Calculated properties

| Formula | Symmetry | Case | Theory | Remark | Result | experiment |
|---|---|---|---|---|---|---|
| orthorhombic MnPd2 | No. 63 | - | DFT-HSE06 | not the ground state | DOS within ~0.2 eV of E_F 0.296 states/eV per atom; DOS spin polarization near E_F -17.02 %; largest atomic spin magnetic moment 4.467 μB | MnPd2 (orthorhombic, Pnma): ordered moment 4 μB (powder, for Mn, sample with 32 at% Mn, neutron diffraction) |
| TiO | P-62m | -0.75% biaxial strain in the (0001) plane | r2SCAN+rVV10 | - | DOS within ~0.2 eV of E_F 0.104 states/eV per atom | - |
| monoclinic K2N2Cl | No. 12 | +2.25% [100] uniaxial strain, lateral dimensions fixed | DFT-r2SCAN | - | DOS within ~0.2 eV of E_F 0.546 states/eV per atom; strain energy 1.121 meV per atom; uniaxial stress (+ tensile, − compressive) 0.828 GPa | - |
| MnP-type IrSi | - | uniaxial [010] strain of +4.5% | DFT-HSE06 | - | DOS within ~0.2 eV of E_F 0.383 states/eV per atom | - |
| cubic CuZr | No. 221 | - | AM05 | - | DOS within ~0.2 eV of E_F 1.402 states/eV per atom; mean carrier speed at the Fermi energy 2.953 10⁵ m/s | - |
| hexagonal Hf3Ti3Ge2Si | No. 189 | - | DFT-PBEsol | - | DOS within ~0.2 eV of E_F 0.499 states/eV per atom | - |
| orthorhombic CaIrPb2 | No. 63 | biaxially strained by +1% in the (001) plane | DFT-PBEsol | - | DOS within ~0.2 eV of E_F 0.505 states/eV per atom; strain energy 1.014 meV per atom; half-trace of the in-plane stress tensor (compression negative) 0.719 GPa | - |
| tetragonal Pd6NiBi | No. 123 | uniaxial [001] strain of +2% | LDA (VWN) | - | DOS within ~0.2 eV of E_F 1.500 states/eV per atom; DOS spin polarization near E_F -39.37 %; largest atomic spin magnetic moment 0.671 μB | - |
| tetragonal ScNbRuIn | No. 99 | uniaxial [100] strain of +1.6% | LAK | - | DOS within ~0.2 eV of E_F 0.717 states/eV per atom; mean carrier speed at the Fermi energy 2.660 10⁵ m/s | - |
| monoclinic In2AlN2As | No. 8 | - | DFT-PBEsol | - | DOS within ~0.2 eV of E_F 0.183 states/eV per atom | - |
| tetragonal Hf5Ag3 | No. 123 | - | DFT-PBEsol | - | DOS within ~0.2 eV of E_F 0.641 states/eV per atom | - |
| cubic La6C2InSb | No. 225 | - | AM05 | - | DOS within ~0.2 eV of E_F 0.578 states/eV per atom | - |